Calculated properties

At the HSE06 hybrid DFT level, Hf2AuNi (#38) shows a D(E) averaged from about 0.2 eV below to about 0.2 eV above EF of 0.553 states/eV per atom and a mean Fermi velocity ⟨vF⟩ of 3.790 10⁵ m/s.
At the DFT-LDA level, SnTe3 (#123) (remark: doubtful) shows a D(E) averaged from about 0.2 eV below to about 0.2 eV above EF of 0.513 states/eV per atom and a mean Fermi velocity ⟨vF⟩ of 9.470 10⁵ m/s.